Calculated properties

* Ni12W3Ge [P4/mmm]: DFT (r2SCAN) net magnetization 0.00 μB/atom
* Mn15NaSe15At [C2]: hybrid DFT (HSE06) ρ 4.35 g cm⁻³, E_compound − E_competing phases 47 meV/atom
* Be2HfMg3B26 [P-1]: G₀W₀@r2SCAN bandgap calculated with G0W0 1.18 eV
* Na2Cu(SO4)2 [C2/m]: r2SCAN+U net magnetization 0.00 μB/atom
* TiAl2NiO6 [R3]: r2SCAN+U bulk elastic modulus 231 GPa
* PbTi5C4 [P63/mmc]: DFT (r2SCAN) net magnetization 0.00 μB/atom
* Li29MgZnO(CN2)15(NH2) [Cm]: derived from HSE06, and from the study of self-trapping (r2SCAN+rVV10, with the carrier's self-interaction removed), with any spin-orbit correction calculated band gap (including any spin-orbit correction) minus the self-trapped hole level depth 2.44 eV
* Mg31GeTe24S8 [Cmm2]: HSEsol volume per atom 30.1 Å^3/atom
* Cs2AgBiBr6 [Fm-3m]: r2SCAN+rVV10 heat of formation -1.30 eV atom⁻¹
* K2FeAlO4 [C2221]: r2SCAN+U volume per atom 15.5 Å^3/atom
* V5B6 [I41/amd], dilute Cu dopant: DFT (r2SCAN) solution energy of Cu relative to its pure element 1.96 eV, enthalpy of solution of Cu at saturation 1.96 eV, change in supercell volume due to one Cu atom 0.1 Å³, enthalpy of solution at saturation relative to that from the pure element 0.00 eV
* NbHfSrBaO6 [F-43m]: DFT (r2SCAN) (remark: the magnetic order is undecided) net magnetization 0.04 μB/atom
* CsCl-type ruthenium monosilicide, (210)-oriented surface: DFT (r2SCAN) surface energy 2.00 J/m2
* Nb3Ge5As [C2], (001) surface: r2SCAN+rVV10 surface energy 1.75 J/m2
* MnNi13O14 [P-1]: r2SCAN+U ρ 6.67 g cm⁻³, E_compound − E_competing phases 5 meV/atom
* CoPtGe2 [P21/m]: DFT (r2SCAN) bulk elastic modulus 170 GPa
* TcCoSi14N32 [P-1]: DFT (r2SCAN) heat of formation -0.47 eV atom⁻¹
* HgV2O6 [C2/m]: r2SCAN+rVV10 heat of formation -2.11 eV atom⁻¹
* ZrIrZn [Cmcm], (001) surface: DFT (LDA) surface energy 1.69 J/m2
* NiAs-type barium oxide [P63/mmc]: the study of doping limits (r2SCAN, against HSE06's band edges) p-type doping limit relative to the valence band maximum 0.14 eV, n-type doping limit below the conduction band minimum -0.40 eV
* Pb8Mo7O28(AsO4) [P-4]: DFT (r2SCAN) net magnetization 0.00 μB/atom
* Ge17Te2 [R-3m]: r2SCAN+rVV10 volume per atom 23.9 Å^3/atom
* W35C37 [Cm]: DFT (r2SCAN) net magnetization 0.00 μB/atom
* BaRh3O6 [Cmcm]: DFT (r2SCAN) average surface energy of the equilibrium crystal shape 1.10 J/m2, area fraction of the dominant facet family in the Wulff shape 32 %, equilibrium morphology flatness 1.45, Wulff shape elongation 1, equilibrium crystal shape (ECS) sphericity Ψ 0.91, formation energy E_f of 5 nm NPs -1.288 eV atom⁻¹
* Hf3YN5 [Cmcm]: hybrid DFT (HSE06) calculated E_g 1.14 eV
* SiC (silicon carbide) [P63]: DFT (r2SCAN) calculated direct gap E_g^dir 2.85 eV; vs lab value: SiC (cubic, F-43m): smallest direct gap = 6.0 eV (300 K)
* Ir5Co3 [C2/c]: DFT (r2SCAN) bulk elastic modulus 295 GPa
* Ga4BeCo5 [P4/mmm]: DFT (r2SCAN) volume per atom 11.1 Å^3/atom
* Pt2Ti3C2 [P-3m1], (0001)-oriented surface: DFT (r2SCAN) work function φ 4.40 eV
* PtPd3Rb8Ge4O16 [P-4], (111)-oriented surface: DFT (r2SCAN) surface energy 0.42 J/m2
* TaMg5Cu3N6 [C2]: DFT (r2SCAN) ρ 4.07 g cm⁻³, E_compound − E_competing phases 229 meV/atom, E_coh per atom 4.40 eV atom⁻¹
* SnBi12O20 [I23], F_O: the study of a defect in HSE06 (with r2SCAN's lattice and size correction) defect acceptor charge transition level (CTL) relative to E_V from the HSE06 hybrid functional 2.70 eV, HSE06-calculated depth ΔE of the deepest defect level from the closer of E_c and E_v 0.92 eV, dopant donor ionisation energy from the conduction-band edge calculated with HSE06 0.92 eV